Relaxed structures from a DFT study of the reaction Al-O + NH3 → Al-NH2 + H-O of one molecule with one Al-O bond in amorphous LaAlO3

They can include metastable forms, forms that only their symmetry keeps from distorting, and reference structures, such as a clean host or a free molecule. Many lattices were held, and may come from another functional. Learned potentials proposed many of the starting structures, and made any amorphous part.

A cell of the film after the reaction (21 Al, 3 H, 21 La, 1 N and 63 O atoms), relaxed in r2SCAN+rVV10:
109
Lattice="11.3335 0.2882 -0.0086 0.2871 11.6971 -0.0425 -0.0135 -0.0481 11.3917" pbc="T T T"
O 6.222 4.002 0.037
Al 2.529 9.694 0.03
Al 6.561 5.711 0.114
Al 10.685 9.264 0.301
O 3.096 8.063 0.373
Al 2.295 3.736 0.55
La 11.164 1.093 0.656
O 5.322 1.322 0.724
O 8.052 6.292 0.891
O 5.405 6.736 0.943
O 9.463 3.074 0.981
O 1.649 5.296 1.021
La 10.327 5.275 1.093
O 3.248 10.924 1.059
O 1.109 2.661 1.243
Al 5.403 2.992 1.229
O 3.748 3.465 1.467
Al 4.063 7.534 1.764
O 10.536 9.49 2.091
La 5.761 11.028 2.064
O 9.286 0.491 2.182
O 7.715 9.743 2.375
O 5.001 8.799 2.581
O 6.308 3.079 2.733
Al 9.199 10.599 2.687
Al 2.526 10.753 2.657
Al 1.869 5.698 2.771
La 7.197 7.548 2.763
O 0.92 0.182 2.873
O 3.396 6.537 3.024
O 0.447 6.689 2.953
O 2.082 9.114 2.996
La 2.499 2.063 3.143
La 8.731 2.672 3.123
Al 0.472 8.406 3.121
O 9.425 5.01 3.227
O 3.807 11.309 3.712
O 2.116 4.336 3.891
O 6.616 0.516 3.986
Al 6.021 2.155 4.216
O 9.035 10.596 4.525
O 4.371 2.362 4.625
O 5.913 7.027 4.618
Al 9.648 5.842 4.74
O 9.002 7.57 4.713
O 11.335 9.198 4.714
La 4.464 5.016 4.805
La 4.047 8.873 4.789
La 0.322 11.589 5.123
O 9.748 1.946 5.162
O 1.651 1.559 5.31
O 7.135 2.928 5.282
Al 9.666 9.114 5.287
Al 7.394 11.124 5.287
O 11.156 5.747 5.597
O 5.705 10.455 5.679
O 8.592 5.152 5.986
O 3.104 7.02 6.029
La 3.675 0.589 6.222
Al 8.37 2.169 6.243
La 1.328 3.723 6.161
O 2.433 10.499 6.391
O 7.71 9.539 6.471
O 3.407 4.098 6.649
La 7.299 6.884 6.611
O 7.502 0.607 6.669
La 0.804 7.337 6.65
O 5.395 5.652 7.03
N 10.226 9.442 7.071
H 8.501 9.617 7.072
H 10.299 10.432 7.347
Al 4.173 6.878 7.407
Al 6.14 9.815 7.442
O 10.879 0.317 7.459
O 5.079 8.4 7.458
O 9.015 2.597 7.839
H 9.908 8.848 7.84
La 10.049 4.884 7.895
O 9.305 7.045 7.959
O 0.893 5.458 8.107
O 5.605 11.39 8.117
Al 6.708 0.814 8.259
O 3.295 1.792 8.348
O 0.443 2.584 8.263
Al 10.453 1.693 8.389
La 4.589 4.018 8.627
La 1.436 10.425 8.567
O 6.22 2.421 8.7
O 1.259 8.199 8.719
O 3.723 6.476 9.043
O 7.13 9.232 8.968
Al 1.847 2.231 9.266
O 7.537 0.306 9.702
O 6.587 6.326 9.876
O 3.391 9.951 9.905
O 10.109 1.448 10.059
O 9.448 4.912 10.139
La 1.582 6.406 10.094
La 8.733 7.352 10.079
La 5.099 8.203 10.12
O 1.679 0.762 10.208
O 2.453 3.644 10.195
La 4.159 0.35 10.297
Al 7.646 10.388 10.271
La 8.192 2.737 10.383
O 9.146 9.697 10.933
O 6.118 10.233 11.185
O 10.835 7.508 11.29
O 0.773 9.879 11.269

A cell of the film with the gas or its products, at a minimum along the reaction's path (21 Al, 3 H, 21 La, 1 N and 63 O atoms), relaxed in r2SCAN+rVV10:
109
Lattice="11.4109 -0.0648 0.4733 -0.0711 11.2932 -0.0575 0.4808 -0.0543 11.5943" pbc="T T T"
O 2.953 6.382 0.353
La 1.436 8.349 0.443
Al 2.928 1.877 0.597
H 0.653 2.648 0.783
O 9.193 2.77 0.942
O 6.447 9.055 0.871
La 5.238 10.958 1.042
O 4.747 2.133 1.188
La 8.617 9.414 1.292
La 7.987 4.741 1.386
Al 0.236 5.582 1.538
Al 9.55 1.202 1.648
O 1.012 4.116 2
O 2.42 1.099 2.107
La 3.255 4.903 2.112
O 0.457 9.986 2.101
O 1.072 6.957 2.294
O 4.911 6.665 2.493
Al 0.911 0.357 2.633
O 8.513 0.191 2.71
O 10.957 1.363 2.744
Al 5.504 2.46 2.739
O 10.098 5.277 2.791
O 6.916 3.418 2.894
O 9.775 8.146 3.01
O 5.36 0.835 3.424
O 7.643 6.353 3.42
Al 9.331 6.588 3.63
O 4.391 3.466 3.68
Al 1.933 7.461 3.732
Al 4.914 7.963 3.686
O 3.251 8.631 3.696
O 6.004 9.398 3.699
Al 10.955 9.136 3.888
La 10.847 3.298 4.298
O 2.538 5.961 4.294
Al 8.933 0.13 4.432
O 1.184 0.262 4.367
O 0.688 8.42 4.537
Al 5.865 10.947 4.508
La 3.124 1.718 4.644
La 6.169 4.944 4.71
O 1.603 3.385 4.924
O 9.81 10.027 4.873
O 9.661 1.48 5.243
O 5.418 7.322 5.256
O 7.387 11.192 5.313
O 8.695 4.089 5.413
O 9.639 6.742 5.354
La 7.653 8.424 5.53
Al 2.254 4.897 5.627
La 2.453 9.88 5.764
O 4.73 10.952 5.869
Al 8.861 5.509 6.364
O 5.958 3.203 6.489
O 3.756 4.884 6.55
O 0.914 5.428 6.599
O 2.287 0.869 6.662
O 7.279 6.145 6.752
La 11.251 0.665 6.913
La 8.023 2.204 6.962
La 11.148 7.553 7.129
O 2.501 8.068 7.079
O 0.389 9.855 7.204
O 6.415 9.227 7.436
O 10.594 2.839 7.491
Al 5.461 10.728 7.485
Al 4.786 3.898 7.57
La 4.859 7.088 7.602
O 9.816 5.414 7.847
O 8.975 8.289 7.777
Al 11.272 4.354 8.025
O 6.509 0.63 8.342
O 4.107 10.376 8.548
O 9.206 0.661 8.739
O 3.908 2.947 8.734
Al 7.578 8.727 8.725
La 2.559 1.172 8.834
O 5.371 5.057 8.778
Al 2.022 8.215 8.76
O 0.443 7.41 9.006
O 0.534 4.066 9.155
O 7.951 3.182 9.257
La 7.806 5.527 9.295
O 11.767 0.872 9.457
O 3.291 7.246 9.466
O 6.56 7.524 9.477
Al 7.71 0.207 9.591
La 10.677 10.09 9.793
O 1.965 9.658 9.878
O 8.122 9.851 9.917
La 2.653 5.034 10.03
La 10.115 2.396 10.15
Al 3.65 10.194 10.226
La 5.839 2.854 10.496
H 1.246 2.64 10.752
Al 10.922 6.797 10.919
O 3.867 0.559 10.961
O 9.414 5.953 10.997
O 7.053 0.827 11.091
H 0.783 1.223 11.472
O 3.573 3.485 11.526
O 6.665 4.904 11.473
O 0.72 6.062 11.462
N 1.421 2.025 11.555
O 10.826 8.42 11.634
O 4.175 9.276 11.605
La 5.587 7.217 11.69
O 10.245 0.071 11.853

A cell of the film after the reaction (21 Al, 3 H, 21 La, 1 N and 63 O atoms), relaxed in r2SCAN+rVV10:
109
Lattice="11.4109 -0.0648 0.4733 -0.0711 11.2932 -0.0575 0.4808 -0.0543 11.5943" pbc="T T T"
O 2.956 6.386 0.355
La 1.439 8.333 0.431
Al 2.851 1.858 0.532
O 9.281 2.812 0.903
O 6.45 9.083 0.86
La 5.196 10.986 1.024
O 4.797 2.141 1.175
La 8.626 9.464 1.245
La 7.99 4.738 1.392
Al 0.179 5.577 1.527
Al 9.667 1.254 1.63
H 0.638 3.157 1.742
O 0.976 4.062 1.933
O 2.485 1.111 2.114
La 3.368 4.914 2.07
O 0.433 10.044 2.061
O 1.088 6.87 2.283
O 4.947 6.649 2.472
Al 0.94 0.412 2.601
O 8.642 0.213 2.686
O 11.066 1.539 2.727
Al 5.536 2.452 2.732
O 6.956 3.402 2.909
O 10.098 5.262 2.853
O 9.781 8.169 3.001
O 5.386 0.827 3.416
O 7.638 6.351 3.415
Al 9.32 6.615 3.626
O 3.248 8.615 3.642
O 4.432 3.47 3.675
Al 1.942 7.436 3.707
Al 4.909 7.946 3.671
O 5.995 9.378 3.693
Al 10.966 9.179 3.865
O 1.193 0.241 4.336
O 2.613 5.954 4.254
Al 8.925 0.117 4.42
O 0.691 8.407 4.485
Al 5.854 10.927 4.495
La 3.14 1.71 4.642
La 10.738 3.352 4.608
La 6.167 4.931 4.723
O 1.65 3.394 4.855
O 9.842 10.052 4.891
O 9.592 1.489 5.228
O 5.393 7.31 5.247
O 7.384 11.141 5.286
O 9.593 6.747 5.356
O 8.591 4.117 5.479
La 7.617 8.434 5.519
Al 2.267 4.901 5.581
La 2.467 9.867 5.756
O 4.733 10.941 5.862
O 0.838 5.437 6.429
Al 8.798 5.558 6.398
O 5.904 3.173 6.502
O 2.277 0.855 6.635
O 3.711 4.885 6.588
O 7.227 6.193 6.782
La 11.247 0.603 6.861
La 7.975 2.187 7
La 11.134 7.564 7.091
O 2.49 8.045 7.064
O 10.657 2.902 7.204
O 0.394 9.821 7.166
O 6.416 9.226 7.434
Al 5.447 10.715 7.486
Al 4.75 3.885 7.592
La 4.846 7.07 7.614
O 9.783 5.424 7.847
O 8.982 8.305 7.776
Al 11.245 4.378 7.93
O 6.484 0.62 8.357
O 4.092 10.326 8.523
O 9.179 0.682 8.698
Al 2.005 8.177 8.747
Al 7.578 8.724 8.72
O 3.866 2.958 8.773
O 5.382 5.035 8.782
La 2.509 1.168 8.865
O 0.485 4.093 9.043
O 0.407 7.404 8.98
O 11.704 0.817 9.262
O 7.985 3.176 9.263
La 7.794 5.508 9.327
O 3.241 7.17 9.453
O 6.556 7.528 9.479
Al 7.714 0.213 9.59
La 10.666 10.069 9.748
O 1.963 9.63 9.866
O 8.136 9.855 9.908
La 2.611 4.942 10.037
La 10.214 2.368 10.159
Al 3.652 10.177 10.204
La 5.84 2.834 10.515
O 3.956 0.528 10.946
Al 10.905 6.802 10.905
O 9.379 5.999 11.024
O 7.074 0.822 11.096
N 1.601 1.831 11.257
H 0.98 1.021 11.371
O 6.654 4.897 11.499
O 0.678 6.017 11.451
H 1.036 2.624 11.562
O 3.6 3.513 11.593
O 10.851 8.424 11.63
O 4.152 9.249 11.59
La 5.594 7.243 11.676
O 10.286 0.115 11.813

A cell of the film after the gas was taken out (21 Al, 21 La and 63 O atoms), relaxed in r2SCAN+rVV10:
105
Lattice="11.4109 -0.0648 0.4733 -0.0711 11.2932 -0.0575 0.4808 -0.0543 11.5943" pbc="T T T"
La 1.084 8.688 0.51
Al 2.901 1.718 0.611
O 6.341 9.017 0.836
O 9.265 2.747 0.983
La 5.147 10.855 1.017
O 4.478 2.445 1.152
La 8.51 9.444 1.249
La 8.101 4.753 1.354
Al 0.362 5.681 1.548
Al 9.675 1.17 1.638
O 2.474 0.943 2.098
O 1.087 4.216 2.07
O 1.42 7.018 2.14
O 0.377 10.093 2.214
La 3.268 4.856 2.3
O 4.732 6.782 2.433
O 8.635 0.167 2.721
Al 0.949 0.424 2.727
O 11.06 1.436 2.729
Al 5.424 2.49 2.668
O 6.825 3.471 2.744
O 10.216 5.381 2.792
O 9.887 8.172 2.901
O 5.358 0.84 3.307
O 7.673 6.388 3.316
Al 9.35 6.66 3.574
Al 2.026 7.548 3.712
Al 4.918 8.022 3.677
O 6.053 9.433 3.693
O 4.427 3.441 3.782
O 3.296 8.757 3.824
Al 10.903 9.163 3.956
La 10.909 3.329 4.229
O 2.524 6.047 4.375
Al 8.951 0.154 4.458
O 1.253 0.34 4.45
O 0.694 8.411 4.49
Al 5.871 11.005 4.465
La 6.244 4.926 4.677
La 3.215 1.74 4.846
O 1.648 3.414 4.939
O 9.723 9.985 4.929
O 9.725 1.494 5.24
O 5.444 7.313 5.21
O 7.441 0.009 5.347
O 8.674 4.145 5.323
O 9.611 6.844 5.307
La 7.614 8.464 5.541
Al 2.261 4.934 5.669
La 2.46 9.896 5.903
O 4.749 11.002 5.853
Al 8.859 5.561 6.278
O 5.969 3.173 6.417
O 3.769 4.878 6.584
O 0.918 5.441 6.634
O 7.298 6.214 6.695
O 2.339 0.912 6.808
La 11.338 0.771 6.951
La 8.055 2.217 6.986
La 11.158 7.578 7.122
O 0.337 9.887 7.127
O 2.531 8.028 7.163
O 6.443 9.267 7.433
O 10.536 2.884 7.483
Al 4.847 3.876 7.548
Al 5.462 10.759 7.491
La 4.883 7.039 7.605
O 9.805 5.477 7.746
Al 11.205 4.399 8
O 9.024 8.325 7.972
O 6.486 0.68 8.344
O 4.141 10.305 8.564
O 3.978 2.965 8.747
O 5.549 5.023 8.693
O 9.162 0.698 8.804
Al 2.068 8.049 8.848
Al 7.544 8.783 8.782
O 0.45 7.351 8.977
La 2.565 1.195 9.083
O 7.955 3.222 9.278
La 7.908 5.602 9.274
O 11.755 0.864 9.443
O 6.529 7.541 9.473
O 11.758 4.096 9.631
O 3.347 7.113 9.588
Al 7.636 0.309 9.655
La 10.568 10.106 9.699
O 1.954 9.561 9.857
La 2.508 4.781 10.022
O 8.003 9.935 9.987
La 10.174 2.409 10.212
Al 3.652 10.02 10.218
La 5.867 3.073 10.51
Al 10.971 6.783 10.899
O 9.515 5.888 10.995
O 3.882 0.33 11.065
O 6.932 0.925 11.147
O 2.499 2.636 11.091
O 6.86 4.985 11.409
O 0.827 6.197 11.487
La 5.412 7.064 11.582
O 10.751 8.435 11.563
O 4.003 5.179 11.664
O 4.024 9.102 11.661
O 10.227 0.012 11.849

A cell of the film with the gas or its products, at a minimum along the reaction's path (21 Al, 3 H, 21 La, 1 N and 63 O atoms), relaxed in r2SCAN+rVV10:
109
Lattice="11.3085 -0.0974 0.2055 -0.0969 11.4172 0.0077 0.2044 0.0072 11.6078" pbc="T T T"
O 11.055 3.281 0.424
Al 9.428 4.228 0.511
La 3.588 6.007 0.54
O 0.994 6.02 0.646
O 8.206 5.718 0.66
Al 1.231 10.457 0.714
O 2.459 3.828 0.79
O 0.803 0.727 0.994
O 6.262 10.116 0.964
O 5.331 3.924 1.094
O 3.759 1.348 1.181
O 8.306 2.981 1.181
Al 0.624 4.445 1.38
Al 3.906 3.047 1.462
O 0.171 9.258 1.641
O 5.296 7.011 1.707
La 10.131 7.201 1.806
O 8.741 11.32 1.914
O 10.201 4.862 2.106
Al 7.637 9.975 2.088
O 8.105 8.272 2.181
La 6.955 4.995 2.45
O 2.194 10.487 2.47
La 4.616 10.713 2.536
La 1.58 1.484 2.887
O 1.044 4.076 3.067
La 8.115 1.651 3.171
O 3.671 3.23 3.222
O 3.276 5.979 3.211
Al 0.74 9.799 3.195
O 5.899 1.464 3.378
Al 4.672 7.044 3.386
O 6.906 10.204 3.749
Al 2.579 4.517 3.804
O 4.033 8.621 3.864
O 0.03 11.2 3.917
O 8.109 3.943 4.229
O 6.074 6.381 4.235
O 9.88 6.888 4.183
O 3.51 0.846 4.319
Al 4.652 2.218 4.315
O 0.943 8.432 4.329
La 7.75 8.008 4.695
La 10.269 4.536 4.887
Al 2.614 8.526 4.931
O 0.252 2.212 5.065
O 9.032 0.974 5.239
Al 10.706 0.563 5.404
O 2.255 4.072 5.458
Al 10.83 7.665 5.46
O 5.057 2.979 5.788
Al 3.272 0.185 5.895
O 2.548 10.008 5.877
O 9.778 8.967 6.004
La 7.025 11.299 6.133
O 3.082 7.395 6.162
Al 1.416 2.73 6.278
La 6.948 4.317 6.397
O 11.283 6.313 6.481
O 8.236 6.471 6.561
O 2.41 1.386 6.841
O 6.687 8.802 6.821
O 4.704 11.362 6.755
O 10.918 -0.019 7.037
O 9.241 3.988 7.039
La 2.037 5.617 7.235
La 4.392 9.036 7.295
O 7.075 1.735 7.408
Al 9.831 9.95 7.457
O 0.711 3.585 7.615
O 5.771 6.231 7.668
Al 7.172 7.302 7.683
H 3.987 6.845 7.925
O 8.381 10.771 7.994
La 4.712 2.093 8.11
La 9.378 1.911 8.159
La 9.821 5.788 8.607
La 1.196 11.224 8.638
O 3.573 4.211 8.726
O 10.758 9.219 8.719
O 6.203 3.87 8.752
N 3.813 6.87 8.929
O 2.962 9.752 8.882
Al 5.066 5.235 9.017
H 2.872 7.106 9.235
O 8.02 7.299 9.21
O 0.991 5.888 9.364
H 4.502 7.514 9.39
O 11.221 1.411 9.649
O 2.819 1.423 9.848
La 1.404 3.318 9.906
O 5.241 8.891 10.108
La 7.046 10.818 10.101
O 8.337 1.343 10.268
O 9.344 4.173 10.28
O 5.436 1.112 10.369
Al 3.535 9.238 10.437
Al 10.43 9.155 10.439
O 5.573 5.765 10.643
La 7.029 3.249 10.822
Al 1.042 6.937 10.763
O 0.423 10.333 10.799
O 10.748 7.527 10.995
O 2.541 7.881 10.993
O 8.888 9.728 11.009
Al 3.856 0.795 11.107
La 7.099 7.581 11.404
O 3.172 10.553 11.548
La 10.226 0.857 11.702

A cell of the film after the reaction (21 Al, 3 H, 21 La, 1 N and 63 O atoms), relaxed in r2SCAN+rVV10:
109
Lattice="11.3085 -0.0974 0.2055 -0.0969 11.4172 0.0077 0.2044 0.0072 11.6078" pbc="T T T"
O 11.037 3.298 0.449
Al 9.411 4.243 0.54
La 3.576 6.017 0.539
O 8.176 5.711 0.68
O 0.97 6.027 0.661
Al 1.182 10.487 0.739
O 2.443 3.845 0.811
O 0.772 0.761 1.038
O 6.238 10.148 0.985
O 5.313 3.93 1.084
O 3.728 1.362 1.204
O 8.288 2.985 1.188
Al 0.618 4.456 1.401
Al 3.889 3.06 1.478
O 5.327 6.979 1.687
O 0.147 9.278 1.679
La 10.126 7.215 1.809
O 8.738 11.317 1.877
O 10.188 4.876 2.133
Al 7.626 9.987 2.083
O 8.092 8.285 2.193
La 6.933 4.968 2.465
O 2.166 10.528 2.498
La 4.592 10.742 2.53
La 1.579 1.488 2.934
O 1.038 4.098 3.095
La 8.122 1.621 3.184
O 3.654 3.225 3.245
O 3.29 5.969 3.168
Al 0.728 9.818 3.228
O 5.904 1.51 3.388
Al 4.673 7.052 3.354
O 4.019 8.647 3.736
Al 2.582 4.537 3.826
O 6.93 10.242 3.759
O 0.012 11.214 3.959
O 8.147 3.914 4.224
O 6.053 6.406 4.247
O 9.914 6.922 4.186
Al 4.641 2.217 4.336
O 3.537 0.819 4.368
O 0.968 8.458 4.359
La 7.762 8.019 4.651
La 10.304 4.572 4.88
Al 2.674 8.528 4.885
O 0.249 2.236 5.109
O 9.007 0.968 5.279
Al 10.692 0.59 5.44
O 2.268 4.121 5.488
Al 10.848 7.691 5.48
O 5.043 2.976 5.81
O 2.606 9.959 5.908
Al 3.294 0.157 5.952
O 3.252 7.324 6
O 9.759 8.963 6.03
La 6.973 11.275 6.159
Al 1.43 2.777 6.312
La 7.04 4.139 6.389
O 8.258 6.409 6.503
O 11.313 6.352 6.506
H 5.146 6.415 6.68
O 2.4 1.387 6.848
O 6.648 8.749 6.782
O 4.697 11.35 6.864
O 10.892 -0.013 7.068
O 9.296 3.949 7.054
La 2.11 5.724 7.286
O 7.076 1.786 7.404
O 5.731 6.207 7.439
La 4.319 8.919 7.423
Al 9.801 9.956 7.477
O 0.731 3.637 7.648
Al 7.239 7.292 7.593
O 8.332 10.757 8.003
La 4.677 2.107 8.135
La 9.383 1.874 8.174
La 9.862 5.747 8.602
O 6.145 3.971 8.702
O 3.512 4.181 8.738
O 10.717 9.235 8.749
La 1.168 11.242 8.678
N 3.793 6.854 8.882
O 2.876 9.742 8.931
Al 4.934 5.281 8.997
O 7.935 7.168 9.163
O 0.967 5.9 9.397
H 4.456 7.429 9.431
H 2.97 6.871 9.478
O 11.201 1.441 9.666
O 2.787 1.438 9.86
La 1.39 3.358 9.909
O 5.221 8.972 10.148
La 6.99 10.854 10.155
O 8.312 1.374 10.269
O 9.341 4.187 10.303
O 5.4 1.169 10.396
Al 3.499 9.239 10.473
Al 10.378 9.167 10.466
O 5.557 5.764 10.607
La 7.013 3.329 10.789
Al 1.029 6.963 10.785
O 0.334 10.378 10.843
O 10.734 7.545 11.014
O 8.778 9.611 10.992
Al 3.818 0.819 11.126
O 2.51 7.912 11.085
La 7.086 7.577 11.389
O 3.12 10.581 11.562
La 10.215 0.96 11.727

A cell of the film with the gas or its products, at a minimum along the reaction's path (21 Al, 3 H, 21 La, 1 N and 63 O atoms), relaxed in r2SCAN+rVV10:
109
Lattice="11.4109 -0.0648 0.4733 -0.0711 11.2932 -0.0575 0.4808 -0.0543 11.5943" pbc="T T T"
H 1.661 0.298 0.259
La 1.016 8.619 0.503
O 6.108 9.289 0.814
La 4.723 11.216 0.798
O 9.377 2.788 0.983
La 8.267 9.571 1.049
Al 1.243 2.452 1.146
O 4.921 2.612 1.263
La 8.166 4.739 1.411
Al 9.692 1.207 1.637
Al 0.502 5.573 1.569
O 2.396 1.224 1.777
O 1.248 4.024 1.948
O 1.604 6.86 2.107
La 3.58 4.728 2.229
O 4.917 6.706 2.372
O 0.596 10.071 2.352
O 11.31 1.481 2.516
O 8.797 0.139 2.72
Al 1.211 0.387 2.784
Al 5.719 2.459 2.794
O 10.121 8.079 2.804
O 10.416 5.26 2.927
O 7.162 3.381 3.001
O 7.843 6.364 3.335
O 5.429 0.804 3.36
Al 9.536 6.623 3.558
Al 5.049 7.944 3.631
Al 2.171 7.405 3.693
O 6.242 9.311 3.709
O 3.425 8.636 3.82
O 4.678 3.451 3.864
Al 11.044 9.067 3.94
O 2.73 5.878 4.288
Al 9.082 0.058 4.447
Al 6.003 10.909 4.407
O 1.687 0.33 4.457
O 0.814 8.254 4.453
La 10.925 3.389 4.631
La 6.389 4.883 4.76
O 9.819 9.862 4.891
O 1.821 3.231 4.974
O 9.956 1.386 5.117
La 3.651 1.814 5.214
O 5.537 7.21 5.171
O 7.56 -0.007 5.304
O 9.703 6.776 5.314
La 7.724 8.387 5.428
O 8.677 4.095 5.48
Al 2.324 4.835 5.604
O 4.902 10.848 5.812
La 2.617 9.778 5.928
O 0.743 5.303 6.178
Al 8.927 5.559 6.351
O 5.825 2.995 6.505
O 3.664 4.757 6.735
O 7.398 6.267 6.736
La 11.623 0.762 6.896
O 2.576 0.794 6.982
La 8.062 2.101 7.05
O 2.435 7.754 7
O 0.371 9.858 6.989
La 11.257 7.522 7.085
O 10.584 2.869 7.167
O 6.767 9.194 7.367
Al 5.594 10.535 7.44
La 5.015 7.058 7.588
Al 4.844 3.854 7.679
Al 11.243 4.332 7.835
O 9.865 5.439 7.807
O 9.269 8.26 8.243
O 6.477 0.515 8.337
O 4.337 9.597 8.254
O 5.676 5.048 8.637
Al 2.113 7.807 8.711
O 9.135 0.707 8.803
Al 7.694 8.732 8.823
O 0.544 3.95 8.86
O 3.999 3.065 9.003
O 0.589 6.971 8.951
O 8.015 3.203 9.236
O 11.733 0.813 9.3
La 2.534 1.301 9.261
La 7.972 5.566 9.327
O 3.46 7.027 9.501
O 6.615 7.551 9.521
O 1.978 9.358 9.519
La 10.563 10.061 9.564
Al 7.625 0.285 9.68
Al 3.698 9.71 9.905
La 2.456 4.826 9.958
O 8.07 9.925 10.04
La 10.255 2.415 10.209
O 4.106 0.072 10.445
H 1.506 10.646 10.457
La 5.878 3.144 10.672
Al 10.991 6.672 10.869
O 9.677 5.575 10.967
O 6.936 0.951 11.137
O 1.724 2.705 11.055
O 10.664 8.345 11.411
N 1.306 10.993 11.394
O 6.943 5.101 11.488
O 0.826 6.102 11.522
O 3.822 9.008 11.541
O 4.082 5.023 11.578
La 5.391 7.141 11.564
O 10.124 0.128 11.778
H 11.846 0.044 11.965

A cell of the film with the gas or its products, at a minimum along the reaction's path (21 Al, 3 H, 21 La, 1 N and 63 O atoms), relaxed in r2SCAN+rVV10:
109
Lattice="11.4109 -0.0648 0.4733 -0.0711 11.2932 -0.0575 0.4808 -0.0543 11.5943" pbc="T T T"
H 1.832 0.284 0.301
La 1.113 8.641 0.654
O 6.231 9.255 0.847
La 4.874 11.239 0.856
O 9.42 2.755 0.977
La 8.374 9.546 1.029
Al 1.26 2.452 1.162
O 4.991 2.599 1.286
La 8.174 4.714 1.406
Al 9.787 1.159 1.595
Al 0.497 5.588 1.581
O 2.435 1.298 1.865
O 1.239 4.041 1.93
La 3.574 4.747 2.24
O 1.614 6.84 2.161
O 4.89 6.741 2.386
O 0.549 10.144 2.353
O 11.338 1.49 2.533
O 8.838 0.125 2.685
Al 1.233 0.432 2.813
Al 5.754 2.486 2.833
O 10.123 8.11 2.751
O 10.406 5.302 2.932
O 7.207 3.386 3.047
O 7.827 6.359 3.268
O 5.439 0.85 3.437
Al 9.499 6.671 3.534
Al 5.033 7.968 3.661
Al 2.162 7.391 3.758
O 6.184 9.355 3.795
O 4.7 3.504 3.863
O 3.396 8.639 3.855
Al 11.011 9.101 3.93
O 2.727 5.859 4.324
Al 9.068 0.08 4.427
O 0.772 8.265 4.432
O 1.705 0.313 4.479
Al 5.969 10.946 4.498
La 10.87 3.435 4.62
La 6.403 4.932 4.741
O 9.773 9.865 4.874
O 1.743 3.222 4.976
O 9.937 1.411 5.108
La 3.658 1.865 5.203
O 5.534 7.205 5.179
O 7.567 0.004 5.33
O 9.653 6.839 5.294
O 8.652 4.153 5.507
Al 2.273 4.816 5.621
La 7.695 8.494 5.558
O 4.856 10.921 5.895
La 2.597 9.834 5.955
O 0.702 5.337 6.173
La 0.26 0.954 6.395
Al 8.903 5.627 6.361
O 5.793 2.944 6.495
O 3.611 4.672 6.747
O 7.379 6.33 6.755
O 2.464 7.734 6.918
O 2.562 0.924 6.978
La 8.038 2.122 7.044
O 0.374 9.917 6.953
La 11.222 7.587 7.054
O 10.544 2.937 7.174
O 6.482 9.214 7.476
La 5.037 6.989 7.574
Al 5.387 10.629 7.599
Al 4.829 3.809 7.679
O 9.841 5.537 7.819
Al 11.202 4.402 7.864
O 9.117 8.435 7.996
O 6.434 0.569 8.396
O 3.958 9.955 8.408
O 5.734 4.998 8.566
Al 2.166 7.586 8.608
O 9.106 0.713 8.784
Al 7.594 8.764 8.807
O 0.458 3.986 8.905
O 0.611 6.805 8.856
O 4.014 3.07 9.052
O 8.05 3.208 9.248
O 11.737 0.852 9.261
La 2.568 1.288 9.275
La 7.968 5.55 9.361
O 3.496 6.846 9.405
La 10.462 10.188 9.441
O 6.627 7.516 9.538
O 1.83 9.071 9.492
Al 7.61 0.307 9.695
H 0.947 8.945 9.945
La 2.445 4.756 10.016
O 8.039 9.93 10.023
La 10.261 2.399 10.22
Al 3.396 10.007 10.157
O 4.369 0.236 10.573
La 5.896 3.074 10.682
Al 11.082 6.7 10.842
O 1.702 2.664 11.063
O 9.617 5.846 11.061
N 1.873 10.876 11.136
H 0.864 11.063 11.064
O 7.115 0.997 11.208
O 10.974 8.451 11.238
O 6.945 5.053 11.492
O 0.863 6.128 11.534
O 3.831 8.98 11.54
O 4.089 5.041 11.603
La 5.411 7.153 11.574
O 10.275 0.059 11.754
